Calculated properties

K2SrOsO6 (Fm-3m) | MACE-MPA-0 (machine-learned potential) | longitudinal speed of sound in a polycrystal 4.907 km/s | transverse speed of sound in a polycrystal 2.448 km/s | elastic Debye temperature 321.9 K
cubic ordered Mg₀.₅Zn₀.₅Lu (Fm3̄m, #225) | MACE-MPA-0 (machine-learned potential) | longitudinal speed of sound in a polycrystal 3.325 km/s | transverse speed of sound in a polycrystal 1.895 km/s | elastic Debye temperature 219.3 K
tetragonal cesium rubidium telluride (CsRbTe) (P4₂/mmc, #131) | DFT (PBEsol) | longitudinal speed of sound in a polycrystal 2.259 km/s | transverse speed of sound in a polycrystal 1.146 km/s | elastic Debye temperature 101.3 K
tetragonal CaY₂Pt₂Au intermetallic (I4mm, #107) | DFT (PBEsol) | longitudinal speed of sound in a polycrystal 3.607 km/s | transverse speed of sound in a polycrystal 1.853 km/s | elastic Debye temperature 222.9 K